Within PBEsol, Co₂PF in R3̄m is found to have a unit-cell edge length a of 2.681 Å, a lattice parameter c of 19.48 Å, a calculated density of 6.896 g/cc and an average nearest-neighbor distance of 2.216 Å.
GaBNP in P3m1 (at p = 5 GPa) was studied in PBE, where its unit-cell edge length a equals 3.175 Å, its lattice parameter c equals 5.345 Å, its calculated density equals 4.467 g/cc and its average nearest-neighbor distance equals 1.772 Å.
Within PBEsol, La₄CuAlO₈ in C2/m is found to have a unit-cell edge length a of 12.49 Å, a lattice constant b of 5.344 Å, a lattice parameter c of 5.602 Å, a calculated density of 6.877 g/cc, an average nearest-neighbor distance of 2.088 Å and an interaxial angle β in the conventional cell of 90.38 degrees.
CoCu₂Al₂ in R3m was studied in PBE, where its unit-cell edge length a equals 2.714 Å, its lattice parameter c equals 30.94 Å, its calculated density equals 6.059 g/cc, its average nearest-neighbor distance equals 2.510 Å, its smallest first-neighbour distance of cobalt equals 2.438 Å and its longest Co–X distance (X = first-shell neighbor) equals 2.714 Å.
Ag3Cu3Sn2 in Pm was studied in PBE, where its unit-cell edge length a equals 4.942 Å, its lattice constant b equals 4.520 Å, its lattice parameter c equals 6.146 Å, its calculated density equals 9.094 g/cc, its average nearest-neighbor distance equals 2.735 Å and its interaxial angle β in the conventional cell equals 91.21 degrees.
Hf2TaS5Se in P3m1 (+3% uniaxial strain along [1-100]) was studied in PBE+D3(BJ), where its unit-cell edge length a equals 3.602 Å, its lattice parameter c equals 17.37 Å, its calculated density equals 6.735 g/cc, its average nearest-neighbor distance equals 2.528 Å, its smallest first-neighbour distance of tantalum equals 2.495 Å and its longest Ta–X distance (X = first-shell neighbor) equals 2.641 Å.
Within r²SCAN, AlB₂N₃ in Cmc2₁ (at p = 16 GPa) is found to have a unit-cell edge length a of 2.676 Å, a lattice constant b of 14.46 Å, a lattice parameter c of 4.267 Å, a calculated density of 3.646 g/cc and an average nearest-neighbor distance of 1.589 Å.
ordered PbSi₀.₅Ge₁.₅ in Cm (ε_[001] = +3.6%, uniaxial) was studied in PBEsol, where its unit-cell edge length a equals 14.17 Å, its lattice constant b equals 4.210 Å, its lattice parameter c equals 6.297 Å, its calculated density equals 6.512 g/cc, its average nearest-neighbor distance equals 2.534 Å and its smallest first-neighbour distance of germanium equals 2.418 Å.
When GeTe (R3m) is measured, a = 4.164, c = 10.69 Å (rhombohedral, 298 K, hexagonal axes) and the density is 6.14 g/cm³. rhombohedral germanium(II) telluride was studied in PBEsol, where its unit-cell edge length a equals 4.163 Å, its lattice parameter c equals 10.48 Å, its calculated density equals 6.339 g/cc, its average nearest-neighbor distance equals 2.829 Å, its smallest first-neighbour distance of tellurium equals 2.829 Å and its longest Te–X distance (X = first-shell neighbor) equals 3.128 Å.
Within PBE, Zr₄Co₇Ge₆ in Im3̄m is found to have a unit-cell edge length a of 7.882 Å, a calculated density of 8.228 g/cc, an average nearest-neighbor distance of 2.521 Å, a smallest first-neighbour distance of germanium of 2.433 Å and a longest Ge–X distance (X = first-shell neighbor) of 2.856 Å.
Within PBEsol, PtPd₂NiSi₄ in P4mm (biaxially strained by -3.6% in the (001) plane) is found to have a unit-cell edge length a of 3.192 Å, a lattice parameter c of 10.16 Å, a calculated density of 9.284 g/cc, an average nearest-neighbor distance of 2.404 Å, a smallest first-neighbour distance of palladium of 2.429 Å and a longest Pd–X distance (X = first-shell neighbor) of 2.871 Å.
ordered Cd₀.₂Zn₀.₈S in I4̄m2 (biaxially strained by +1% in the (110) plane) was studied in PBE, where its unit-cell edge length a equals 3.901 Å, its lattice parameter c equals 28.17 Å, its calculated density equals 4.140 g/cc, its average nearest-neighbor distance equals 2.389 Å, its smallest first-neighbour distance of cadmium equals 2.549 Å and its longest Cd–X distance (X = first-shell neighbor) equals 2.549 Å.
Within PBE, CoPd in R3̄m is found to have a unit-cell edge length a of 2.684 Å, a lattice parameter c of 12.87 Å, a calculated density of 10.26 g/cc and an average nearest-neighbor distance of 2.646 Å.
WS3 in P6/mmm (at 1 GPa) was studied in PBEsol, where its unit-cell edge length a equals 8.987 Å, its lattice parameter c equals 4.620 Å, its calculated density equals 4.317 g/cc, its average nearest-neighbor distance equals 2.315 Å, its smallest first-neighbour distance of sulfur equals 2.310 Å and its longest S–X distance (X = first-shell neighbor) equals 2.320 Å.
Within r²SCAN, TaNb₂CN₂ in Imm2 is found to have a unit-cell edge length a of 3.119 Å, a lattice constant b of 4.388 Å, a lattice parameter c of 9.631 Å, a calculated density of 10.25 g/cc, an average nearest-neighbor distance of 2.166 Å and a smallest first-neighbour distance of carbon of 2.122 Å.
Within PBE+U, GdY₂Ni₃Ga in Cmcm is found to have a unit-cell edge length a of 4.115 Å, a lattice constant b of 9.892 Å and a lattice parameter c of 13.23 Å.